{"formula": "Cd₃Zn₃SeSTe₄", "sg": "P1", "case": "m/n superlattice, m = 2, n = 2", "xc": "DFT-r2SCAN", "average distance d_avg from Se to the 4 nearest atoms [angstrom]": 2.632}
{"formula": "SrY₂Se₂S₂", "sg": "P2/m", "case": "m/n superlattice, m = 3, n = 3", "xc": "DFT-HSE06", "average distance d_avg from Se to the 4 nearest atoms [angstrom]": 2.914, "average distance d_avg from S to the 4 nearest atoms [angstrom]": 2.819}